Computed values

1. Zr-doped SrTiO₃ perovskite (1 Zr replacing Ti per 4 f.u.), (001) film at +3% biaxial strain, space group P1, pseudocubic axes a ≤ b, single domain at 0 K and fixed strain: GGA-PBEsol (remark: the same calculation in r2SCAN+rVV10 missed its lab check; for one orientation of the dopants; seems to include a switch that may be irreversible; the cell is polar, so this may be a frozen ferroelectric's response; omits the quantum motion that keeps real SrTiO3 non-polar) effective out-of-plane k value over ±1 MV/cm 127, polarisation response to a 1 MV/cm field normal to the film, in the less polarisable sense 6.67 μC/cm², energy-storage density W at 1 MV/cm normal to the film in the stiffer sense 2.90 J/cm³